Task: estimate the rev-vdW-DF2 result for the ligand-dissociation step Mo(cyclo[CCHCHCHCH])(CH2CHCH2)(CO)2* ⟶ Mo(CH2CHCH2)(CO)2* + cyclo[CCHCHCHCH]* at the Mo(111) surface (remark: the saddle has no imaginary mode on a rigid slab; the barrier may be far too high, as the path may not begin at the reactant's lowest pose).
Answer: Mo-C distance in the transition state (breaking bond) 2.54 Å, net Bader charge on the adsorbate in the transition state -2.73 e and zero-point correction to the forward barrier -0.02 eV